{"formula": "LaTiBN", "sg": "#129", "xc": "PBEsol", "v_t (polycrystal) [km s⁻¹]": 3.284, "Θ_D (elastic) [K]": 444.4}
{"formula": "MgGa2Te3Se", "sg": "#1", "xc": "PBEsol", "v_t (polycrystal) [km s⁻¹]": 1.799, "Θ_D (elastic) [K]": 192.2}
{"formula": "HgCd2S2Se", "sg": "#44", "xc": "r2SCAN", "v_t (polycrystal) [km s⁻¹]": 1.621, "Θ_D (elastic) [K]": 181.9}
{"formula": "RbCdIrBr4Cl2", "sg": "#5", "xc": "HISS", "v_t (polycrystal) [km s⁻¹]": 1.251, "Θ_D (elastic) [K]": 130.1}
{"formula": "CGe3Si", "sg": "#44", "xc": "PBEsol", "v_t (polycrystal) [km s⁻¹]": 3.562, "Θ_D (elastic) [K]": 453.1}
{"formula": "Sc6Se3Te2O", "sg": "#12", "xc": "SevenNet-l3i5 (machine-learned potential)", "v_t (polycrystal) [km s⁻¹]": 2.664, "Θ_D (elastic) [K]": 324.9}
{"formula": "Sb2SeSTe", "sg": "#9", "xc": "LDA", "remark": "doubtful: it relaxed to a cell whose proportions differ from the given one's by over 8%", "v_t (polycrystal) [km s⁻¹]": 1.515, "Θ_D (elastic) [K]": 165.2}
{"formula": "TlLiCu2Br4", "sg": "#23", "xc": "PBEsol", "v_t (polycrystal) [km s⁻¹]": 1.076, "Θ_D (elastic) [K]": 120.2}
{"formula": "VCr2Rh9", "sg": "#164", "xc": "PBEsol", "v_t (polycrystal) [km s⁻¹]": 3.959, "Θ_D (elastic) [K]": 553.7}
{"formula": "AgAu", "sg": "Pmma", "xc": "r2SCAN", "v_t (polycrystal) [km s⁻¹]": 1.448, "Θ_D (elastic) [K]": 187.8}
{"formula": "RbCrTeS", "sg": "#8", "xc": "PET-OMat-S (machine-learned potential)", "v_t (polycrystal) [km s⁻¹]": 2.032, "Θ_D (elastic) [K]": 225.4}
{"formula": "Cs2Sn2Te5S", "sg": "#1", "xc": "PET-OMat-S (machine-learned potential)", "v_t (polycrystal) [km s⁻¹]": 1.019, "Θ_D (elastic) [K]": 95.70}